r2SCAN+rVV10 gives the reaction N-H* + WF6 → N-WF5* + HF (first ligand exchange) on α-cristobalite SiO<sub>2</sub>(101) with a surface NH<sub>2</sub> density of 4.9 nm⁻² (cell area 1.63 nm²) (remark: the surface is metastable, as it has a lower form) a length of the new tungsten–nitrogen bond in the reaction product of 1.91 angstrom.